Computed values

DFT (r2SCAN) predicts that a free-standing (010) slab, 1.17 nm thick, of orthorhombic NiSi [No. 62] (7 atomic planes, ordered array of 3.5 H adatoms per nm² on the upper surface, at 300 K, current flow in the [100] direction, resolved by projecting onto atom-centered spheres) has a share of the ballistic conductance (layer 6 from the top, Ni/Si) of 14.3 % and a share of the ballistic conductance (layer 7 from the top, Ni/Si) of 19.2 %.
r2SCAN on HSE06 geometries predicts that the (F_O–N_i) defect complex in monoclinic HfO2 (charge +1, spin 1/2, on the O site with 3 Hf at a mean 2.08 Å, about C1 symmetry, nucleus: Hf with 7 O at 2.07 to 2.29 Å and 1 N at 2.27 Å, 2.27 Å from the atom with the most spin) (remark: this charge is never the stable one; the isotropic part lacks core polarization) has an isotropic ¹⁷⁷Hf hyperfine coupling a of -12.6 MHz and an axial ¹⁷⁷Hf hyperfine coupling b (A∥ = a + 2b) of -0.30 MHz.
DFT (r2SCAN) predicts that an O atom (bonded to 1 In and 2 Ga; 2.92 Å from the defect) at an O vacancy (charge +2; the missing O was bonded to 1 In and 2 Ga; nearest metals Ga at 1.9 Å, In at 2.5 Å, Ga at 2.7 Å, In at 3.4 Å and Ga at 3.5 Å) in amorphous oxide of In and Ga in the atomic ratio 1:1 (remark: not checked against measurements; a learned potential made the glass; includes a lasting rearrangement of the glass; without the cell's charged background, about 0.2 eV higher per unit of positive charge; with the core hole its sign may differ) has an initial-state O 1s binding-energy shift (relative to its element's mean in the defect-free film) of 0.07 eV and an initial-state O 1s binding-energy shift (relative to the same atom without the defect) of 0.12 eV.
r2SCAN+rVV10//rev-vdW-DF2 gives decomposition of adsorbed COH to adsorbed OH and adsorbed atomic carbon on Al-terminated Al3Ta(110) (remark: the same calculation in rev-vdW-DF2 missed its lab check) an activation barrier from the adsorbed reactant of 0.39 eV.
ωB97X-D3(BJ) gives the reactant complex of the gas-phase abstraction Ru(PhEt)(chd) + OH → Ru(cyclo[C(CHCH3)CHCHCHCHCH])(chd) + H2O (doublet; PhEt: ethylbenzene, chd: 1,3-cyclohexadiene) a C-H distance (bond that the reaction breaks) of 1.10 Å, a C-H Mayer bond order (bond that the reaction breaks) of 0.94, a O-H distance (bond that the reaction forms) of 2.62 Å and a O-H Mayer bond order (bond that the reaction forms) of 0.00.
r2SCAN+rVV10 predicts that polar o-ZrO2 with 3.12% of the cations replaced by Ba and 1.56% of the O sites left vacant as compensation (fully relaxed Zr31BaO63 supercell, one special quasi-random structure) has a mean static permittivity (at fixed strain) of 25.3, a static permittivity along the long axis a (at fixed strain) of 21.9, a static permittivity along b (at fixed strain) of 26.4 and a static permittivity along the polar axis c (at fixed strain) of 27.7.
transition-state theory on rev-vdW-DF2//r2SCAN+rVV10 gives the etch step (*Ge)SiF3 + *Ge-F → *Ge + *Ge + SiF4(g) (SiF4 leaving, with a neighbour's F; once the site has reacted with 2 F2; Ge in place of three of the site's Si neighbours) on F-terminated Si(100)-(2×1), one F per dimer atom (1.18 nm² slab cell) (remark: r2SCAN+rVV10 missed its lab check on barriers) a log10 of the rate constant of crossing the barrier in s⁻¹ (25 °C) of 4.5, a log10 of the rate constant of crossing the barrier in s⁻¹ (250 °C) of 8.2 and a log10 of the rate constant of crossing the barrier in s⁻¹ (600 °C) of 10.1.
r2SCAN with half a core hole gives the mean spectrum of 8 random O atoms in amorphous InGaZnO_x (In/Ga/Zn molar ratio 1/1/4) (defect-free, melt-quenched sample 3, broadened by 1 eV, energy scale aligned to the experimental peak of ZnO) (remark: not checked against measurements; a learned potential made the glass) a peak cross-section of the O K-edge absorption (the only peak) of 1.26 Mb.
HSE06 on r2SCAN geometries gives an O atom (bonded to 1 In, 1 Ga and 1 Zn at 1.78 to 2.10 Å) in amorphous In-Ga-Zn oxide (In:Ga:Zn = 1:1:2) (defect-free, quenched sample 5) (remark: such values missed their lab check; a learned potential made the glass; the sign means little, as η is near 1) a quadrupole coupling C_Q of ¹⁷O of -4.31 MHz.
B2GP-PLYP-D3(BJ)//ωB97X-D3(BJ) gives the gas-phase dissociative ionization e⁻ + Co(allyl)(CO)2 → Co(CO)2⁺ + allyl + 2 e⁻ (remark: not checked against measurements) a thermochemical threshold energy at 0 K of 10.65 eV.
r2SCAN-D4//PBE0-D3(BJ) gives the gas-phase reaction InMe2(nBu) → InMe2 + nBu (remark: not checked against measurements) a bond dissociation enthalpy at 298 K of 220.4 kJ/mol.
r2SCAN+rVV10 predicts that charge-compensated Mg-doped tetragonal HfO2 (P42/nmc) with Mg on 3.12% of cation sites and vacancies on 1.56% of O sites (coherent with the (001) plane of the polar phase at -3% biaxial strain, in its own most stable orientation, one SQS supercell (Hf31MgO63)) (remark: not checked against measurements; the tetragonal cell is distorted, and is tetragonal only on average) has a mean optical permittivity of 4.68.